[MS2] monoclinic Se5Te [P2] (remark: doubtful: it includes the strain energy of another functional's geometry): total energy with respect to the C2 configuration with 33% unlike-atom pairs = -5.981 meV atom⁻¹